Calculated properties

A neutral Nb vacancy (site 2 of 2) in Nb2MoVS8 (Pmm2) (24-atom cell) was studied in HSE06+D3(BJ), where its total magnetic moment per cell equals 0.966 μB and its highest spin magnetic moment among all atomic sites equals 1.148 μB.
The Br$_{\mathrm{S}}$ defect (site 1 of 5) in triclinic Ba$_3$Cs$_2$Cu$_2$S$_{10}$Sb$_2$ (#2) (1 in every 20 substituted) was studied in DFT-PBEsol, where its total magnetic moment per cell equals 1 μB and its highest spin magnetic moment among all atomic sites equals 0.180 μB.
The neutral V$_{\mathrm{K}}$ defect in tetragonal Br$_4$I$_2$K$_2$Te (#87) (36-site supercell) was studied in DFT (LDA) (remark: doubtful), where its total magnetic moment per cell equals 0.004 μB and its highest spin magnetic moment among all atomic sites equals 0.000 μB.
The O$_{\mathrm{H}}$ defect (site 1 of 2) in rhombohedral CsH$_3$Mg (#166) (O doping level: 11.1%) was studied in PBEsol+SOC, where its total magnetic moment per cell equals 0.974 μB, its highest spin magnetic moment among all atomic sites equals 0.228 μB and its maximum on-site orbital magnetic moment (absolute value) equals 0.003 μB.
Fluorine incorporated on the hydrogen sublattice (F_H) in hexagonal CeIrAlH2 (P6_3/mmc, hexagonal) (1 out of 12) was studied in DFT-PBEsol (remark: doubtful), where its total magnetic moment per cell equals 3.97 μB.
A substitutional vanadium impurity at the Ga site in rocksalt GaN (1 in every 16 substituted) was studied in DFT (LDA), where its total magnetic moment per cell equals 1.927 μB and its highest spin magnetic moment among all atomic sites equals 1.617 μB.
Within DFT (r2SCAN), Ag substituting for Ga in wolframite-type GaTaO4 (P2/c) (1 in 4) is found to have a total magnetic moment per cell of 2 μB and a highest spin magnetic moment among all atomic sites of 0.821 μB.
The neutral V$_{\mathrm{Hf}}$ defect in orthorhombic CaHfO$_3$ (#74) (30-site supercell) was studied in Hartree-Fock, where its total magnetic moment per cell equals 4 μB and its highest spin magnetic moment among all atomic sites equals 0.784 μB.
Within AM05, Pt substituting for Ge in GeS2 (I-42d) (1 in 10) is found to have a total magnetic moment per cell of 1.999 μB and a highest spin magnetic moment among all atomic sites of 0.572 μB.
The P$_{\mathrm{S}}$ defect (site 4 of 4) in monoclinic CoS$_4$Zr$_2$ (#8) (P doping level: 5%) was studied in hybrid DFT (HSE06), where its total magnetic moment per cell equals 6.032 μB and its highest spin magnetic moment among all atomic sites equals 1.881 μB.
Within PBEsol+SOC, the As$_{\mathrm{S}}$ defect (site 1 of 2) in monoclinic B$_2$S$_4$Sr (#10) (1 in every 16 substituted) is found to have a total magnetic moment per cell of 0.997 μB, a highest spin magnetic moment among all atomic sites of 0.313 μB and a maximum on-site orbital magnetic moment (absolute value) of 0.016 μB.
Within hybrid DFT (HSE06), the neutral V$_{\mathrm{N}}$ defect (next to 3 Y and 1 Zn) in tetragonal GeN$_8$Y$_6$Zn (#111) (32-site supercell) (remark: doubtful) is found to have a total magnetic moment per cell of 0.250 μB and a highest spin magnetic moment among all atomic sites of 0.015 μB.
Within DFT (r2SCAN), the Sn$_{\mathrm{Cr}}$ defect in monoclinic CrKO$_2$ (#12) (1 in every 8 substituted) (remark: doubtful: the run may have ended in a false, metastable or unconverged electronic or spin state) is found to have a total magnetic moment per cell of 2 μB.
The neutral V$_{\mathrm{F}}$ defect in trigonal F$_2$O$_6$P$_2$Te (#147) (33-site supercell) was studied in MS-B86bl, where its total magnetic moment per cell equals 1 μB and its highest spin magnetic moment among all atomic sites equals 0.263 μB.
The P$_{\mathrm{S}}$ defect (site 2 of 2) in trigonal GaIn$_5$S$_2$Se$_4$ (#156) (1 in every 6 substituted) was studied in DFT (LDA) (remark: doubtful), where its total magnetic moment per cell equals 0.249 μB and its highest spin magnetic moment among all atomic sites equals 0.046 μB.
Within DFT (r2SCAN), the As$_{\mathrm{O}}$ defect (next to 1 Bi and 2 Mg) in monoclinic Bi$_2$MgO$_4$ (#12) (1 in every 16 substituted) is found to have a total magnetic moment per cell of 1 μB and a highest spin magnetic moment among all atomic sites of 0.503 μB.